First-principles data

Crystal; Method; R(Sb-S_LG) in the reactant, LG = leaving group [angstrom]; Total bond order to the leaving ligand (Wiberg-Mayer analysis); Relaxed bond force constant k_relaxed for the bond that dissociates [N/m]; q_Bader(leaving ligand) in the reactant [e]; Vertical bond dissociation energy, electronic energy only [kJ mol⁻¹]
gas-phase reaction SbMe2(SMe) → SbMe2 + SMe; PBE0-D3(BJ); 2.423; 0.93; 181; -0.42; 260
gas-phase reaction Sb(SH)3 → Sb(SH)2 + SH; PBE0-D3(BJ); 2.430; 0.93; 169; -0.41; 260